First-principles data

r2SCAN meta-GGA gives Si_Ga (6-fold site) in tetragonal Ga3NiSr in I4mm, No. 107 (Si doping level: 6.67%) a density of states within about 0.4 eV of the Fermi energy of 0.459 states/eV per atom.
r2SCAN meta-GGA gives Mg_Al (site 4 of 4) in monoclinic Al4Ga4AsSb7 in Cm, No. 8 (1 out of 12) a substitution energy of 0.26 eV.
r2SCAN meta-GGA gives Ga_Sn in cubic SnAuZr6 in Pm-3, No. 200 (1 out of 4) a density of states within about 0.4 eV of the Fermi energy of 0.811 states/eV per atom.
DFT (PBEsol) gives Al_Si in tetragonal Ni2TiSi2 in I4/mmm, No. 139 (Al doping level: 5.56%) a density of states within about 0.4 eV of the Fermi energy of 0.688 states/eV per atom.